Pca2₁ Bi₂MoO₆(100) on a P6₃mc ZnO(112̄0) substrate, coincidence cell 2 / r2SCAN+rVV10 with HSE06 band edges / valence band offset (Bi₂MoO₆ relative to ZnO) -0.178 eV / conduction band offset (Bi₂MoO₆ relative to ZnO) 0.346 eV
Pn-3m Cu2O(110) on F-43m BAs(110) / r2SCAN+rVV10 with HSE06 band edges / valence band offset (Cu₂O relative to BAs) -0.359 eV / conduction band offset (Cu₂O relative to BAs) -0.161 eV